rhombohedral BaSrPdZn (R3m) by optB86b-vdW → energy of formation -0.45 eV/atom
Cs2HgGeS4 (C2) by PBEsol → shear modulus (Hill average) 7.75 GPa, Young's modulus (Hill average) 21.09 GPa, Poisson's ratio (Hill average) 0.361, longitudinal speed of sound in a polycrystal 2.772 km/s, transverse speed of sound in a polycrystal 1.294 km/s
monoclinic NaIn₂GaI₄ (P2/m) by rev-vdW-DF2 → calculated band gap 1.37 eV
tetragonal K₂CdO₂ (I4/mmm) by PBEsol → elastic constant C33 99.11 GPa, elastic constant C44 10.08 GPa, Poisson's ratio (Hill average) 0.297, longitudinal speed of sound in a polycrystal 3.855 km/s, transverse speed of sound in a polycrystal 2.072 km/s, elastic Debye temperature 249.4 K